Crystal & Space group & Functional & Result \\
\hline
potassium gold antimonide (K2AuSb) & Cmcm & r2SCAN+rVV10 & absolute value of eQV_zz/h at the gold nucleus 631 MHz; frequency of the uppermost Au NQR line 316 MHz \\
intermetallic CaMg3Au & P21/m & DFT-r2SCAN & absolute value of eQV_zz/h at the gold nucleus 251 MHz; frequency of the uppermost Au NQR line 129 MHz \\
intermetallic Cu2Au4Al & I4/mmm & DFT-r2SCAN & absolute value of eQV_zz/h at the gold nucleus 195 MHz; frequency of the uppermost Au NQR line 103 MHz \\
intermetallic Pd12Cu6Au & R-3 & DFT-r2SCAN & absolute value of eQV_zz/h at the gold nucleus 21.4 MHz; frequency of the uppermost Au NQR line 10.7 MHz \\
intermetallic Sc5Pd2Au & I4/mcm & DFT-r2SCAN & absolute value of eQV_zz/h at the gold nucleus 158 MHz; frequency of the uppermost Au NQR line 79.0 MHz \\
magnesium osmium oxide (MgOs2O6) & P42/mnm & DFT-r2SCAN & absolute value of eQV_zz/h at the osmium nucleus 160 MHz; frequency of the uppermost Os NQR line 88.4 MHz \\
intermetallic MnAu2Zn6 & C2/m & DFT-r2SCAN & absolute value of eQV_zz/h at the gold nucleus 93.6 MHz; frequency of the uppermost Au NQR line 49.9 MHz \\
Sr2IrPdN & P4/mmm & DFT-r2SCAN & absolute value of eQV_zz/h at the iridium nucleus 1246 MHz; frequency of the uppermost Ir NQR line 623 MHz \\
intermetallic Sr8Zn2Ga & C2/m & DFT-r2SCAN & absolute value of eQV_zz/h at the gallium nucleus 13.0 MHz; frequency of the uppermost Ga NQR line 6.87 MHz \\
LaIrGeP & P4/nmm & DFT-r2SCAN & absolute value of eQV_zz/h at the iridium nucleus 50.0 MHz; frequency of the uppermost Ir NQR line 25.0 MHz \\
intermetallic NbIrZn2 & Pmmn & DFT-r2SCAN & absolute value of eQV_zz/h at the iridium nucleus 364 MHz; frequency of the uppermost Ir NQR line 185 MHz \\
gadolinium osmium iridium silicide (GdOsIrSi2) & I-4m2 & DFT-r2SCAN & absolute value of eQV_zz/h at the osmium nucleus 128 MHz; frequency of the uppermost Os NQR line 64.0 MHz; electric field gradient (EFG) V_zz at iridium nuclei 11.4 ×10²¹ V/m²; Ir quadrupolar asymmetry parameter η_Q 0.00; absolute value of eQV_zz/h at the iridium nucleus 225 MHz; frequency of the uppermost Ir NQR line 113 MHz \\
CaAuIn4 & Cmcm & DFT-r2SCAN & absolute value of eQV_zz/h at the gold nucleus 46.3 MHz; frequency of the uppermost Au NQR line 23.7 MHz \\
intermetallic Hf3Zr3PtBi2 & P-62m & DFT-r2SCAN & absolute value of eQV_zz/h at the bismuth nucleus 3.64 MHz; frequency of the uppermost Bi NQR line 0.607 MHz \\
CuAuSe3S & P21/m & DFT-r2SCAN & absolute value of eQV_zz/h at the gold nucleus 298 MHz; frequency of the uppermost Au NQR line 149 MHz \\
intermetallic BaHfPt & P4/nmm & DFT-r2SCAN & absolute value of eQV_zz/h at the hafnium nucleus 1525 MHz; frequency of the uppermost Hf NQR line 327 MHz; electric field gradient (EFG) V_zz at platinum nuclei -11.7 ×10²¹ V/m²; Pt quadrupolar asymmetry parameter η_Q 0.00 \\
calcium rhodium iridium germanide (Ca2Rh3IrGe4) & P-4m2 & DFT-r2SCAN & absolute value of eQV_zz/h at the iridium nucleus 78.4 MHz; frequency of the uppermost Ir NQR line 39.2 MHz \\
thorium iridium iodide (Th2IrI2) & C2/m & r2SCAN+rVV10 & absolute value of eQV_zz/h at the iridium nucleus 387 MHz; frequency of the uppermost Ir NQR line 221 MHz \\
strontium iridium arsenide (SrIr2As2) & I4/mmm & DFT-r2SCAN & absolute value of eQV_zz/h at the iridium nucleus 101 MHz; frequency of the uppermost Ir NQR line 50.5 MHz \\
intermetallic ScHf2Ir3 & P4/mmm & DFT-r2SCAN & absolute value of eQV_zz/h at the hafnium nucleus 200 MHz; frequency of the uppermost Hf NQR line 42.8 MHz \\
intermetallic SrAu4Sn6 & I-42m & DFT-r2SCAN & absolute value of eQV_zz/h at the gold nucleus 118 MHz; frequency of the uppermost Au NQR line 59.3 MHz \\
mercury iridium bromide (HgIrBr6) & C2/m & r2SCAN+rVV10 & absolute value of eQV_zz/h at the iridium nucleus 233 MHz; frequency of the uppermost Ir NQR line 124 MHz \\
ZrAuZnGa & Pmmm & DFT-r2SCAN & absolute value of eQV_zz/h at the gold nucleus 169 MHz; frequency of the uppermost Au NQR line 87.2 MHz \\
Y2RhIr & P4/mmm & DFT-r2SCAN & absolute value of eQV_zz/h at the iridium nucleus 21.7 MHz; frequency of the uppermost Ir NQR line 10.9 MHz \\
TaAu2Zn & P4/mmm & DFT-r2SCAN & absolute value of eQV_zz/h at the gold nucleus 30.3 MHz; frequency of the uppermost Au NQR line 15.2 MHz \\
intermetallic SrHf2Pt2 & I4/mmm & DFT-r2SCAN & absolute value of eQV_zz/h at the hafnium nucleus 1908 MHz; frequency of the uppermost Hf NQR line 409 MHz; electric field gradient (EFG) V_zz at platinum nuclei -20.0 ×10²¹ V/m²; Pt quadrupolar asymmetry parameter η_Q 0.00 \\
YbRuIrGe2 & I-4m2 & DFT-r2SCAN & absolute value of eQV_zz/h at the iridium nucleus 237 MHz; frequency of the uppermost Ir NQR line 118 MHz \\
strontium mercury bromide (SrHgBr4) & I41/a & r2SCAN+rVV10 & absolute value of eQV_zz/h at the mercury nucleus 93.3 MHz; frequency of the uppermost Hg NQR line 46.7 MHz \\
intermetallic FeRhIr & I4mm & DFT-r2SCAN & absolute value of eQV_zz/h at the iridium nucleus 78.3 MHz; frequency of the uppermost Ir NQR line 39.7 MHz \\
intermetallic NiAu4Zn2 & I4/mmm & DFT-r2SCAN & absolute value of eQV_zz/h at the gold nucleus 280 MHz; frequency of the uppermost Au NQR line 159 MHz \\
Cu2HgSnTe2Se2 & Fmm2 & r2SCAN+rVV10 & absolute value of eQV_zz/h at the mercury nucleus 33.2 MHz; frequency of the uppermost Hg NQR line 17.6 MHz \\
intermetallic BaNi2Ir & R3m & DFT-r2SCAN & absolute value of eQV_zz/h at the iridium nucleus 399 MHz; frequency of the uppermost Ir NQR line 199 MHz \\